Calculated properties

## MgTe (P6₄22, no. 181), (101̄0) surface plane, t_film = 10.3 Å
MS2 results
remark: doubtful: it includes the strain energy of another functional's geometry
surface formation energy: 0.43 J m-2

## Co2Si-type Ni₂Ge, (001) surface plane, t_film = 14.6 Å
SevenNet-0 (machine-learned potential) results
surface formation energy: 1.42 J m-2